Calculated properties

## cubic Na4Ag3BaF12 (Im-3, cubic)
HSE06 results
theoretical minimum direct band gap: 3.97 eV

## tetragonal BaMg2Si (P4/nmm, tetragonal)
r2SCAN results
ε_1 at 633 nm: 7.0
optical dielectric constant (imaginary part, 633 nm): 23